Simulation summary

orthorhombic magnesium germanium nitride, substitutional cobalt impurity at the germanium site, on 1 of 8 sublattice sites / r²SCAN+rVV10 / theoretical gap between filled and empty levels: 0.790 eV
tetragonal Hf2SnSb3 (space group No. 115), neutral antimony vacancy (8-fold site), periodic cell with 24 atoms / GGA-PBEsol / density of states within about 0.4 eV of the Fermi level: 0.433 states/eV per atom
orthorhombic MgY3Ir2RhZn2 (space group No. 38) / SG4 (remark: doubtful: it includes the strain energy of another functional's geometry) / formation energy: -0.61 eV per atom
A15 Mo3Sn (space group No. 223), substitutional yttrium impurity at the molybdenum site, on 1 of 24 sublattice sites / r²SCAN+D3(BJ)-ATM+SOC / density of states within about 0.4 eV of the Fermi level: 0.538 states/eV per atom
(0001) rhombohedral IrCo2Al4 surface (space group No. 166), 6.5-Å-thick slab / r²SCAN / work function: 4.48 eV
tetragonal RhPd4Ni4 (space group No. 139) / HSE12 / density of states within about 0.2 eV of the Fermi level: 0.380 states/eV per atom / spin polarisation near the Fermi level: -53.89 % / largest spin moment on one atom: 1.292 μB
triclinic Ni5Sb2 (space group No. 2) / r²SCAN / lattice constant a: 5.402 Å / lattice constant b: 6.076 Å / lattice constant c: 6.961 Å
monoclinic InAl5N3As3 (space group No. 8), neutral aluminum-on-arsenic antisite defect (site 2 of 3), 36-atom cell, μ_i = μ_i(pure element) / r²SCAN / formation energy: 2.94 eV
Sr3RuSb2O6 (space group P-3m1) / HSE06 / theoretical band gap: 0.00 eV
BaMnN3, (100) film, approximately 8 Å thick, indexed in the unit cell of the ordered structure / HSE06 / density of states within about 0.2 eV of the Fermi level: 0.282 states/eV per atom
cubic Ta3Sn (space group No. 223), substitutional bismuth impurity at the tin site, 12.5% Bi substitution / r²SCAN / density of states within about 0.4 eV of the Fermi level: 0.889 states/eV per atom
MgSb2F8, neutral fluorine vacancy (site 3 of 3) in a sheet, 33-atom cell, μ_i = μ_i(pure element) / r²SCAN / formation energy: 4.86 eV
LiNi2Si, (110) film, ≈10-Å-thick layer / HSE06 / density of states within about 0.2 eV of the Fermi level: 0.411 states/eV per atom
(10-10) hexagonal Ca6PdBi2 surface (space group No. 189), 7.2-Å-thick slab / GGA-PBEsol / theoretical band gap: 0.00 eV
(110) antifluorite magnesium germanide surface, 11.2-Å-thick slab / HSE06 / theoretical smallest direct gap: 0.657 eV [experimental value: bulk Mg2Ge (Fm-3m): smallest direct gap = 1.64 eV]
ilmenite-type ZnTiO3 (space group R-3) / r²SCAN50 / theoretical widest gap near the Fermi level: 8.588 eV / theoretical gap between filled and empty levels: 8.588 eV [experimental value: band gap = 3.1 eV]
Ta2Ni5 (space group C2/c), neutral Ni vacancy (11-fold site), 28-atom cell / HSE06 / density of states within about 0.4 eV of the Fermi level: 0.573 states/eV per atom
Ca2SF2, (11-20) film, approximately 10 Å thick, indexed in the unit cell of the ordered structure / GGA-PBEsol / lattice constant a: 6.465 Å / lattice constant b: 6.728 Å / mean distance to the nearest neighbour: 2.367 Å / height between the outermost atoms: 7.974 Å
(11-20) rhombohedral CuGeAsS surface (space group No. 160), 5.7-Å-thick slab / r²SCAN / work function: 5.25 eV
(11-20) rhombohedral Ba2SeTe surface (space group No. 166), 9.5-Å-thick slab / HSE06 / surface energy: 0.54 J/m²
(11-20) rhombohedral MgCd2HgTe4 surface (space group No. 160), 4.6-Å-thick slab / GGA-PBEsol / surface energy: 0.23 J/m²
monoclinic NaBaTa2O6 (space group No. 12) / r²SCAN / lattice constant a: 8.042 Å / lattice constant b: 8.038 Å / lattice constant c: 4.031 Å
monoclinic TaMo3SeS5Te2 (space group No. 8) / r²SCAN+D3(BJ) / density: 6.525 g/cm³ / mean distance to the nearest neighbour: 2.472 Å / lattice constant a: 26.62 Å / lattice constant b: 3.266 Å / lattice constant c: 5.731 Å / β of the conventional cell: 100.2 °
(101) tetragonal YGeS surface (space group No. 129), 10.3-Å-thick slab / LDA (remark: doubtful) / density of states within about 0.2 eV of the Fermi level: 0.215 states/eV per atom
zinc-blende SiGe (space group F-43m), V substituting for Si, 1 in 27 / SOGGA (remark: doubtful: the moment doesn't fit the electron count, so bands are partly filled on this k-mesh) / net spin moment of the cell: 1.75 μB / largest spin moment on one atom: 1.560 μB
tetragonal La2RuIrP2O2 (space group No. 115), neutral phosphorus vacancy, periodic cell with 32 atoms / HSEsol / density of states within about 0.4 eV of the Fermi level: 0.119 states/eV per atom
tetragonal Y5IrZn4 (space group No. 123), neutral zinc-on-yttrium antisite defect (site 3 of 3), 40-atom cell, μ_i = μ_i(pure element) / PET-OMAD-S (machine-learned potential) / formation energy: 1.35 eV
rhombohedral Zr2VCo3 (space group No. 166), neutral vanadium-on-zirconium antisite defect, periodic cell with 24 atoms / MS-PBEl / density of states within about 0.4 eV of the Fermi level: 0.879 states/eV per atom / spin polarisation near the Fermi level: 3.81 % / net spin moment of the cell: 2.494 μB / largest spin moment on one atom: 1.751 μB
monoclinic CdZnIn4O8 (space group No. 12), neutral oxygen self-interstitial, 28-atom cell, μ_i = μ_i(pure element) / SevenNet-l3i5 (machine-learned potential) / formation energy: 1.50 eV
monoclinic La4AsPSe2 (space group No. 5) / HSE06 (remark: doubtful: it includes the strain energy of another functional's geometry) / energy of mixing from La2AsSe and La2PSe in the C2/c structure: 1.905 meV/atom
TbTl3 (space group Pm-3m) / LDA+U (remark: not the ground state; doubtful: the cells may be in different spin or electronic states, so their differences needn't come from the stated change) / net magnetic moment: 1.47 μB per atom
(100) tetragonal BaCo2Ge2 surface (space group No. 139), 4.0-Å-thick slab / PBEsol+DMFT / largest lasting moment of a d shell in the paramagnet: 0.345 μB / largest instantaneous moment of a d shell: 1.416 μB / mass enhancement of the quasiparticles: 1.510